Computed values

| Formula | Symmetry | Functional | Bulk modulus B [GPa] | lab value |
|---|---|---|---|---|
| rhombohedral MoSeTe | R3m | SevenNet-0+D3(BJ) (machine-learned potential) | 53 | - |
| rhombohedral NaLiTaNbO6 | R3 | DFT (PBE) | 102 | - |
| monoclinic AgAlSeTe | Cc | PET-OMat-S (machine-learned potential) | 46 | - |
| orthorhombic TiTaRu2Al2 | Pmm2 | PET-OMat-S (machine-learned potential) | 176 | - |
| monoclinic Ni2GeSi | P21 | PET-OMat-S (machine-learned potential) | 144 | - |
| Mg2SnGeN4 | Pc | PET-OMat-S (machine-learned potential) | 128 | - |
| orthorhombic ZrPtSi2 | Pmn21 | DFT (PBE) | 159 | - |
| Ta6CN5 | Amm2 | DFT (PBE) | 300 | - |
| trigonal HfZr2CN2 | P3m1 | PET-OMat-S (machine-learned potential) | 232 | - |
| hexagonal Sc2TaNbN4 | P-6m2 | DFT (PBE) | 268 | - |
| rhombohedral NaLiNb2O6 | R3 | DFT (PBEsol) | 83 | - |
| orthorhombic Cd2HgSTe2 | Imm2 | DFT (PBEsol) | 47 | - |
| orthorhombic Al4PAs2Sb | Pmm2 | DFT (PBE) | 65 | - |
| Al4P2AsSb | R3m | DFT (PBE) | 67 | - |
| orthorhombic Ba4ZrSnTi2O12 | Pmm2 | SevenNet-0 (machine-learned potential) | 120 | - |
| orthorhombic BaSrSnTiO6 | Pmmm | rigid-ion Morse (force field) | 160 | - |
| trigonal SnSi2Ge3 | P3m1 | DFT (PBEsol) | 69 | - |
| rhombohedral AgCu | R-3m | PET-OMAD-S (machine-learned potential) | 132 | - |
| trigonal TaNbN | P3m1 | DFT (PBEsol) | 270 | - |
| Na8IrPtO8 | P4/m | SevenNet-0 (machine-learned potential) | 28 | - |
| tetragonal AgCuAl | I4mm | MACE-MPA-0 (machine-learned potential) | 98 | - |
| rhombohedral Al2NP | R3m | PBE+D3(BJ) | 118 | - |
| Zn3As2P4 | P-43m | PET-MAD-S 1.6 (machine-learned potential) | 71 | - |
| monoclinic Ga3SeS2 | C2/m | SevenNet-l3i5+D3(BJ) (machine-learned potential) | 38 | - |
| tetragonal SnSi5Ge6 | P-4m2 | MACE-MPA-0 (machine-learned potential) | 69 | - |
| monoclinic InBiSc2Te6 | Pm | PET-MAD-S 1.6+D3(BJ) (machine-learned potential) | 34 | - |
| rhombohedral Co2TiSnO6 | R3 | rigid-ion Morse (force field) | 148 | - |
| Bi7Si | Pm-3m | PET-OMat-S (machine-learned potential) | 44 | - |
| orthorhombic Cd3ZnTe2S2 | Cmm2 | PET-MAD-S 1.6+D3(BJ) (machine-learned potential) | 52 | - |
| Si5Ge3Sn2 | R3m | DFT (PBE) | 61 | - |
| face-centered cubic gold | - | DFT (PBE) | 140 | bulk modulus = 171 GPa (isothermal) |
| La3YO6 | Pm | DFT (PBEsol) | 124 | - |